1. CGe$_4$SiSn$_2$ (space group Fmm2), +2.4% uniaxial deformation along [001]: HSE06 lowest zone-center optical phonon frequency (negative if imaginary) 84.38 1/cm
2. Ti3S2Se4 (space group P3m1): rVV10 lowest zone-center optical phonon frequency (negative if imaginary) 24.84 1/cm
3. NaS$_2$SeTl (space group Cc): LDA (remark: doubtful) reciprocal of the direction-averaged inverse hole effective mass 1.522 m₀
4. Ge$_2$MoNb (space group P3m1): HSE12s electronic DOS in a window of about ±0.2 eV centered on the Fermi energy 0.430 states/eV per atom
5. Cd$_2$CuGaS$_4$ (space group I$\bar{4}$): HSE06 E$_{form}$ -0.75 eV atom⁻¹
6. Au$_2$Cu$_3$Sn (space group C2/m), ε$_{biax}$ = -3% in the (010) plane, all other strains zero: PBEsol (remark: without LO-TO splitting) maximum zone-center phonon frequency (no LO-TO splitting) 222 1/cm
7. Cl$_2$Sn (space group C2/m), -1.2% (100) biaxial strain: r2SCAN+rVV10 (remark: without LO-TO splitting) maximum zone-center phonon frequency (no LO-TO splitting) 242 1/cm
8. HfGe2 (space group Cmcm): r²SCAN (remark: without LO-TO splitting) maximum zone-center phonon frequency (no LO-TO splitting) 237 1/cm
9. Au$_3$Cu$_2$V (space group P4/mmm): WC (remark: not the ground state; doubtful) electronic DOS in a window of about ±0.2 eV centered on the Fermi energy 0.666 states/eV per atom
10. La$_2$LiO$_6$Ru (space group C2/m): PBEsol+SOC (remark: not the ground state) magnetic moment per atom 0.30 μ_B/atom
11. ordered InAs$_{0.4}$Sb$_{0.6}$ (space group R3m): r²SCAN lowest zone-center optical phonon frequency (negative if imaginary) 27.05 1/cm
12. Cl$_3$Cu$_2$HgI (space group P1): r²SCAN E$_{form}$ -0.59 eV atom⁻¹
13. Se$_4$SnY$_2$ (space group C2/m): MACE-MPA-0 (machine-learned potential) (remark: without LO-TO splitting) maximum zone-center phonon frequency (no LO-TO splitting) 196 1/cm
14. CaIn$_5$Zn (space group P4/mmm): AM05 electronic DOS in a window of about ±0.2 eV centered on the Fermi energy 0.401 states/eV per atom
15. ordered RbNaSe$_{0.5}$Te$_{0.5}$ (space group P4mm), using the K$_2$Na$_2$SeTe cell parameters: PBEsol theoretical E$_g$ (direct) 2.039 eV
16. GaMoTi$_2$ (space group P4/mmm): SCAN+rVV10 average volume per atom 15.6 Å^3/atom